Computed values

- a bilayer of MoSSe (Se-Mo-S from the bottom) on MoSSe (S-Mo-Se from the bottom) in AbA AbA stacking, under a vertical pressure of 4 GPa, sites lettered from the bottom, anions in capitals: HSE06-D3(BJ) on r2SCAN+rVV10 geometries (remark: not checked against measurements; sensitive to the layer spacing, which this method didn't relax) relative stacking enthalpy (AbA BcB set to zero) 261.40 meV per unit cell
- WSSe bilayer at 50% of the way from AbA BcB to AbA CaC stacking, upper layer Se-W-S and lower layer S-W-Se (bottom to top), under a vertical pressure of 1 GPa, sites lettered from the bottom, anions in capitals: LDA (remark: not checked against measurements) relative stacking enthalpy (AbA BcB set to zero) 23.28 meV per unit cell, vdW gap d_vdW (atomic plane to atomic plane) 3.143 Å